DFT results

crystal, case, theory, remark, result
bcc W(110) / D022 Al3Nb(112) junction, "listed bottom to top, 12:3 surface-cell match, strain ≤ 1%, close-packed rows parallel", LAK + Landauer transport, "the same calculation in r2SCAN missed its lab check on sharp joins of pure metals; an idealized interface; sensitive to the cell, as the crystal has few channels", resistance–area product (RA) 13.4 fΩ m²; mean electron reflectance for upward incidence from the lower W 92.8 %; mean electron reflection probability for incidence from the upper Al3Nb 46.0 %; area-normalized Landauer conductance 0.05179 ×10¹⁵ S/m²
Σ11 (113)[1-10] symmetric tilt grain boundary in rock-salt TiN, -, r²SCAN + Landauer transport, this method missed its lab check on pure metals' clean boundaries; may not be converged, resistance–area product (RA) 2.25 fΩ m²; average reflection probability R 73.6 %; area-normalized Landauer conductance 0.3272 ×10¹⁵ S/m²
the hcp Ru(0001) / MnP-type NiSi(010) junction, "listed from the bottom up, matched at 13:3 surface cells, strained by up to 2.8%, each crystal's close-packed rows turned from the last one's by 3°", PBEsol + Landauer transport, the same calculation in r2SCAN missed its lab check on sharp joins of pure metals; an idealized interface; a lower structure may exist, resistance–area product (RA) 1.67 fΩ m²; mean electron reflectance for upward incidence from the lower Ru 79.1 %; mean electron reflection probability for incidence from the upper NiSi 37.6 %; area-normalized Landauer conductance 0.3488 ×10¹⁵ S/m²
the Σ13 (320)[001] symmetric tilt grain boundary in CsCl-type RhAl, -, PBEsol + Landauer transport, the same calculation in r2SCAN missed its lab check on pure metals' clean boundaries, resistance–area product (RA) 3.82 fΩ m²; average reflection probability R 62.4 %; area-normalized Landauer conductance 0.1634 ×10¹⁵ S/m²
the Σ97 (940)[001] symmetric tilt grain boundary in fcc Cu, -, PBEsol + Landauer transport, the same calculation in r2SCAN missed its lab check, resistance–area product (RA) 0.147 fΩ m²; average reflection probability R 14.6 %; area-normalized Landauer conductance 0.9890 ×10¹⁵ S/m²
fault with a displacement of approximately [0.57 -0.57 0.57] that started as the 1/2[1 -1 1] antiphase boundary on the (1 2 1) plane of CsCl-type ScAl, -, r²SCAN + Landauer transport, this method missed its lab check on pure metals' clean boundaries; it slid to another displacement vector as it relaxed, resistance–area product (RA) 3.83 fΩ m²; average reflection probability R 59.4 %; area-normalized Landauer conductance 0.1548 ×10¹⁵ S/m²
Mo-rich antiphase boundary on (0 0 1) with displacement vector 1/3[0 0 -1] in C11b MoSi2, -, LAK + Landauer transport, "the same calculation in r2SCAN missed its lab check on pure metals' clean boundaries; sensitive to the cell, as the crystal has few channels", resistance–area product (RA) 19.2 fΩ m²; average reflection probability R 66.5 %; area-normalized Landauer conductance 0.03459 ×10¹⁵ S/m²
fcc Cu(111) / L12 Al3Li(111) junction, "layers listed bottom to top, 19:4 commensurate supercell, up to 1.3% strain, close-packed directions misaligned by 23° between successive crystals", r²SCAN + Landauer transport, this method missed its lab check on sharp joins of pure metals; an idealized interface; a layer is distorted or partly rebuilt, resistance–area product (RA) 0.475 fΩ m²; mean electron reflectance for upward incidence from the lower Cu 38.0 %; mean electron reflection probability for incidence from the upper Al3Li 27.0 %; area-normalized Landauer conductance 0.6842 ×10¹⁵ S/m²
bcc-W(110)/N/fcc-Cu(111) heterostructure with nitrogen at an areal density of 7 atoms/nm², "layers listed bottom to top, 14:18 commensurate supercell, up to 1.3% strain, close-packed directions misaligned by 6° between successive crystals", r²SCAN + Landauer transport, this method missed its lab check on sharp joins of pure metals; an idealized interface; a lower structure may exist, resistance–area product (RA) 1.70 fΩ m²; mean electron reflectance for upward incidence from the lower W 55.1 %; mean reflection coefficient for electrons arriving from the top Cu layer 67.6 %; area-normalized Landauer conductance 0.3616 ×10¹⁵ S/m²
Σ3 [1-10] (22-1)/(001) asymmetric tilt boundary in fcc aluminum, -, LAK + Landauer transport, the same calculation in r2SCAN missed its lab check, resistance–area product (RA) 0.243 fΩ m²; mean electron reflectance with the (22-1) grain as the incident side 22.7 %; mean electron reflectance with the (001) grain as the incident side 27.9 %; area-normalized Landauer conductance 1.041 ×10¹⁵ S/m²
asymmetric 48.9° grain boundary (1 -4 0)/(-10 -2 7) (Σ51) in CsCl-type OsAl, -, PBEsol + SOC + Landauer transport, the same calculation in r2SCAN missed its lab check on pure metals' clean boundaries; a lower structure may exist, resistance–area product (RA) 1.75 fΩ m²; mean electron reflectance with the (1 -4 0) grain as the incident side 67.9 %; mean electron reflectance with the (-10 -2 7) grain as the incident side 68.7 %; area-normalized Landauer conductance 0.3899 ×10¹⁵ S/m²
(123) twinning boundary of C54 TiSi2, "a-axis shortest, c-axis longest", r²SCAN + Landauer transport, this method missed its lab check on pure metals' clean boundaries; a lower structure may exist, resistance–area product (RA) 2.05 fΩ m²; average reflection probability R 55.8 %; area-normalized Landauer conductance 0.2724 ×10¹⁵ S/m²
the bcc W(110) / 4 atomic planes of bcc Ta(110) / fcc Cu(111) junction, "listed from the bottom up, matched at 7:7:9 surface cells, strained by up to 3.8%, each crystal's close-packed rows turned from the last one's by 0° then 6°", r²SCAN + Landauer transport, this method missed its lab check on sharp joins of pure metals; an idealized interface, resistance–area product (RA) 3.60 fΩ m²; mean electron reflectance for upward incidence from the lower W 73.0 %; mean reflection coefficient for electrons arriving from the top Cu layer 80.8 %; area-normalized Landauer conductance 0.2134 ×10¹⁵ S/m²
Σ3 (111)[1-10] symmetric tilt grain boundary in bcc Nb, -, LAK + Landauer transport, the same calculation in r2SCAN missed its lab check; a lower structure of the clean boundary exists, resistance–area product (RA) 0.449 fΩ m²; average reflection probability R 45.4 %; area-normalized Landauer conductance 1.011 ×10¹⁵ S/m²
the asymmetric 43.2° grain boundary (5 -8 4)/(-10 -2 1) (Σ35) in CsCl-type NiAl, -, LAK + Landauer transport, the same calculation in r2SCAN missed its lab check on pure metals' clean boundaries; may depend on the cell's size; a form of nearly equal energy has another resistance, resistance–area product (RA) 0.736 fΩ m²; mean electron reflectance with the (5 -8 4) grain as the incident side 44.7 %; mean electron reflectance with the (-10 -2 1) grain as the incident side 40.9 %; area-normalized Landauer conductance 0.5820 ×10¹⁵ S/m²
asymmetric 54.0° grain boundary (-2 -11 8)/(-4 -1 2) (Σ63) in L12 Al3Sc, -, LAK + Landauer transport, the same calculation in r2SCAN missed its lab check on pure metals' clean boundaries, resistance–area product (RA) 1.94 fΩ m²; mean electron reflectance with the (-2 -11 8) grain as the incident side 52.1 %; mean electron reflectance with the (-4 -1 2) grain as the incident side 52.7 %; area-normalized Landauer conductance 0.2694 ×10¹⁵ S/m²